r2SCAN predicts that K impurity in dimolybdenum carbide (Pbcn) (rich limits from the elemental reference phases or the onset of spontaneous vacancy formation, neglecting secondary compound phases) (remark: this method missed its lab check) has an equilibrium activation energy of diffusion by Mo vacancies, from its most stable site (Mo-rich) of 4.60 eV and an equilibrium activation energy of diffusion by Mo vacancies, from its most stable site (C-rich) of 4.35 eV.
RPBE on r2SCAN geometries predicts that Ru impurity in Mo3Al (Pm-3n) (rich limits from the elemental reference phases or the onset of spontaneous vacancy formation, neglecting secondary compound phases) (remark: the same calculation in r2SCAN missed its lab check; this route is in doubt) has an equilibrium activation energy of diffusion by Mo vacancies, from its most stable site (Mo-rich) of 5.86 eV and an equilibrium activation energy of diffusion by Mo vacancies, from its most stable site (Al-rich) of 5.55 eV.
r2SCAN predicts that Cr impurity in trimolybdenum silicide (Pm-3n) (rich limits from the elemental reference phases or the onset of spontaneous vacancy formation, neglecting secondary compound phases) (remark: this method missed its lab check) has an equilibrium activation energy of diffusion by Mo vacancies, from its most stable site (Mo-rich) of 4.87 eV and an equilibrium activation energy of diffusion by Mo vacancies, from its most stable site (Si-rich) of 4.43 eV.
RPBE on r2SCAN geometries predicts that Hf impurity in molybdenum monocarbide (P-6m2) (rich limits from the elemental reference phases or the onset of spontaneous vacancy formation, neglecting secondary compound phases) (remark: the same calculation in r2SCAN missed its lab check) has an equilibrium activation energy of diffusion by Mo vacancies, from its most stable site (Mo-rich) of 8.10 eV and an equilibrium activation energy of diffusion by Mo vacancies, from its most stable site (C-rich) of 7.73 eV.